DFT results

Gd2S3-type yttrium(III) oxide (Pnma, orthorhombic), holes by HSE06 with spin–orbit coupling => Seebeck coefficient at 900 K (doping 1e+18 per cm³) 831 μV/K, Seebeck coefficient at 900 K (doping 1e+19 per cm³) 633 μV/K, Seebeck coefficient at 900 K (doping 1e+20 per cm³) 434 μV/K, Seebeck coefficient at 900 K (doping 1e+21 per cm³) 237 μV/K
Ba4Nb2O9 (P-3m1, trigonal), conduction electrons by HSE06 with spin–orbit coupling => Seebeck coefficient at 900 K (doping 1e+18 per cm³) -767 μV/K, Seebeck coefficient at 900 K (doping 1e+19 per cm³) -568 μV/K, Seebeck coefficient at 900 K (doping 1e+20 per cm³) -370 μV/K, Seebeck coefficient at 900 K (doping 1e+21 per cm³) -173 μV/K
NaY(PO4)F (C2/m, monoclinic), conduction electrons by r²SCAN with spin–orbit coupling => Seebeck coefficient at 900 K (doping 1e+18 per cm³) -559 μV/K, Seebeck coefficient at 900 K (doping 1e+19 per cm³) -362 μV/K, Seebeck coefficient at 900 K (doping 1e+20 per cm³) -178 μV/K, Seebeck coefficient at 900 K (doping 1e+21 per cm³) -69 μV/K
CsNb(PO4)2 (C2/m, monoclinic), holes by r²SCAN with spin–orbit coupling (remark: The holes are so heavy that they may hop rather than move in bands, which the calculation assumes) => Seebeck coefficient at 900 K (doping 1e+18 per cm³) 829 μV/K, Seebeck coefficient at 900 K (doping 1e+19 per cm³) 630 μV/K, Seebeck coefficient at 900 K (doping 1e+20 per cm³) 432 μV/K, Seebeck coefficient at 900 K (doping 1e+21 per cm³) 237 μV/K
Ag3TiF7 (R3m, rhombohedral), holes by HSE06 with spin–orbit coupling (remark: The holes are so heavy that they may hop rather than move in bands, which the calculation assumes) => Seebeck coefficient at 900 K (doping 1e+18 per cm³) 913 μV/K, Seebeck coefficient at 900 K (doping 1e+19 per cm³) 714 μV/K, Seebeck coefficient at 900 K (doping 1e+20 per cm³) 516 μV/K, Seebeck coefficient at 900 K (doping 1e+21 per cm³) 316 μV/K
LaAg5F8 (I-4m2), electrons by r²SCAN with spin–orbit coupling => Seebeck coefficient at 900 K (doping 1e+18 per cm³) -558 μV/K, Seebeck coefficient at 900 K (doping 1e+19 per cm³) -365 μV/K, Seebeck coefficient at 900 K (doping 1e+20 per cm³) -178 μV/K
SrY2Si3O10 (P-1, triclinic), conduction electrons by r²SCAN with spin–orbit coupling => Seebeck coefficient at 900 K (doping 1e+18 per cm³) -547 μV/K, Seebeck coefficient at 900 K (doping 1e+19 per cm³) -350 μV/K, Seebeck coefficient at 900 K (doping 1e+20 per cm³) -164 μV/K, Seebeck coefficient at 900 K (doping 1e+21 per cm³) -27 μV/K
WCoB (Pnma, orthorhombic), conduction electrons by HSE06 with spin–orbit coupling => Seebeck coefficient at 900 K (doping 1e+18 per cm³) -8 μV/K, Seebeck coefficient at 900 K (doping 1e+19 per cm³) -8 μV/K, Seebeck coefficient at 900 K (doping 1e+20 per cm³) -9 μV/K, Seebeck coefficient at 900 K (doping 1e+21 per cm³) -16 μV/K
Ca2TiO4 (Pnma, orthorhombic), holes by HSE06 with spin–orbit coupling => Seebeck coefficient at 900 K (doping 1e+18 per cm³) 796 μV/K, Seebeck coefficient at 900 K (doping 1e+19 per cm³) 598 μV/K, Seebeck coefficient at 900 K (doping 1e+20 per cm³) 399 μV/K, Seebeck coefficient at 900 K (doping 1e+21 per cm³) 205 μV/K
ZnAl2Te3Se (P1, triclinic), holes by HSE06 with spin–orbit coupling => Seebeck coefficient at 900 K (doping 1e+18 per cm³) 677 μV/K, Seebeck coefficient at 900 K (doping 1e+19 per cm³) 480 μV/K, Seebeck coefficient at 900 K (doping 1e+20 per cm³) 292 μV/K, Seebeck coefficient at 900 K (doping 1e+21 per cm³) 135 μV/K
AlPO4 (aluminum orthophosphate) (P21, monoclinic), holes by HSE06 with spin–orbit coupling => Seebeck coefficient at 900 K (doping 1e+18 per cm³) 820 μV/K, Seebeck coefficient at 900 K (doping 1e+19 per cm³) 622 μV/K, Seebeck coefficient at 900 K (doping 1e+20 per cm³) 424 μV/K, Seebeck coefficient at 900 K (doping 1e+21 per cm³) 227 μV/K
Ca2Pd(PO4)2 (C2/m), holes by HSE06 with spin–orbit coupling (remark: The holes are so heavy that they may hop rather than move in bands, which the calculation assumes) => Seebeck coefficient at 900 K (doping 1e+18 per cm³) 817 μV/K, Seebeck coefficient at 900 K (doping 1e+19 per cm³) 619 μV/K, Seebeck coefficient at 900 K (doping 1e+20 per cm³) 420 μV/K, Seebeck coefficient at 900 K (doping 1e+21 per cm³) 218 μV/K
SrCa5S6 (C2/m, monoclinic), conduction electrons by r²SCAN with spin–orbit coupling => Seebeck coefficient at 900 K (doping 1e+18 per cm³) -643 μV/K, Seebeck coefficient at 900 K (doping 1e+19 per cm³) -445 μV/K, Seebeck coefficient at 900 K (doping 1e+20 per cm³) -251 μV/K, Seebeck coefficient at 900 K (doping 1e+21 per cm³) -87 μV/K
Nd2HgO4 (C2/m, monoclinic), holes by HSE06 => Seebeck coefficient at 900 K (doping 1e+18 per cm³) 828 μV/K, Seebeck coefficient at 900 K (doping 1e+19 per cm³) 630 μV/K, Seebeck coefficient at 900 K (doping 1e+20 per cm³) 431 μV/K, Seebeck coefficient at 900 K (doping 1e+21 per cm³) 234 μV/K
NaPb2IO6 (P21/c), electrons by HSE06 with spin–orbit coupling => Seebeck coefficient at 900 K (doping 1e+18 per cm³) -654 μV/K, Seebeck coefficient at 900 K (doping 1e+19 per cm³) -456 μV/K, Seebeck coefficient at 900 K (doping 1e+20 per cm³) -266 μV/K, Seebeck coefficient at 900 K (doping 1e+21 per cm³) -118 μV/K
Sr3Ga2O6 (I4/mmm), holes by r²SCAN with spin–orbit coupling => Seebeck coefficient at 900 K (doping 1e+18 per cm³) 716 μV/K, Seebeck coefficient at 900 K (doping 1e+19 per cm³) 518 μV/K, Seebeck coefficient at 900 K (doping 1e+20 per cm³) 324 μV/K, Seebeck coefficient at 900 K (doping 1e+21 per cm³) 156 μV/K